Calculated properties

- Zr2In3 (Fdd2): r²SCAN Re ε_r at 633 nm wavelength 2.5, ε″(633 nm) 20
- intermetallic Ag2Ga2Bi (P4/mbm, no. 127): r²SCAN Re ε_r at 633 nm wavelength -30, ε″(633 nm) 26
- CaSc4Ir5 (P4/mmm): r²SCAN Re ε_r at 633 nm wavelength -10, ε″(633 nm) 10
- intermetallic Y2Al3 (Cmce, no. 64): r²SCAN Re ε_r at 633 nm wavelength -2.3, ε″(633 nm) 18
- cubic Laves phase TbMn2: r²SCAN Re ε_r at 633 nm wavelength -2.8, ε″(633 nm) 16
- intermetallic MgAu4Zn2Ga (R-3m, no. 166): r²SCAN Re ε_r at 633 nm wavelength -21, ε″(633 nm) 23
- Ca2CuZn3Ge4 (calcium copper zinc germanide) (P-4m2, no. 115): r²SCAN Re ε_r at 633 nm wavelength 5.0, ε″(633 nm) 18
- triclinic Mn4Al11: r²SCAN Re ε_r at 633 nm wavelength 10, ε″(633 nm) 25
- intermetallic Ca2Pt3Ga (R-3m, no. 166): r²SCAN Re ε_r at 633 nm wavelength -9.0, ε″(633 nm) 20
- TiTaNb2C4 (titanium tantalum niobium carbide) (P2/m, no. 10): r²SCAN Re ε_r at 633 nm wavelength -0.24, ε″(633 nm) 9.8
- Sc2MgCu2 (P4/mbm): r²SCAN Re ε_r at 633 nm wavelength -6.0, ε″(633 nm) 15
- MgPt6B3 (magnesium platinum boride) (Cm, no. 8): r²SCAN Re ε_r at 633 nm wavelength -4.8, ε″(633 nm) 24
- intermetallic LaIrIn (Pnma, no. 62): r²SCAN Re ε_r at 633 nm wavelength 4.0, ε″(633 nm) 19
- Sc4CTe2Se (P2/m, no. 10): r²SCAN Re ε_r at 633 nm wavelength 7.1, ε″(633 nm) 6.6
- Ti3ZnCN (P-3m1, no. 164): r²SCAN Re ε_r at 633 nm wavelength 2.3, ε″(633 nm) 19
- intermetallic Li5Ca7Sn11 (Cmcm, no. 63): r²SCAN Re ε_r at 633 nm wavelength 7.7, ε″(633 nm) 18
- V6IrGa (Amm2): r²SCAN Re ε_r at 633 nm wavelength -4.7, ε″(633 nm) 30
- intermetallic BaPtIn3 (I4mm, no. 107): r²SCAN Re ε_r at 633 nm wavelength -11, ε″(633 nm) 13
- intermetallic Zr2Be2Cd (Cmmm, no. 65): r²SCAN Re ε_r at 633 nm wavelength 0.24, ε″(633 nm) 18
- BaCa2Pt7B2 (R-3m): r²SCAN Re ε_r at 633 nm wavelength -6.4, ε″(633 nm) 16
- intermetallic MnRh3Zn4 (P4/mmm, no. 123): r²SCAN Re ε_r at 633 nm wavelength -2.1, ε″(633 nm) 20
- intermetallic Th7Pb (Fm-3m, no. 225): r²SCAN Re ε_r at 633 nm wavelength -20, ε″(633 nm) 29
- intermetallic TaRuRhZn (F-43m, no. 216): r²SCAN Re ε_r at 633 nm wavelength 12, ε″(633 nm) 26
- Ba2IrN (barium iridium nitride) (P4/mmm, no. 123): r²SCAN+rVV10 Re ε_r at 633 nm wavelength 2.1, ε″(633 nm) 13